r2SCAN+U predicts that AgCuPO$_4$ (I-4) has a highest spin moment in any atom-centred sphere of 0.71 μB.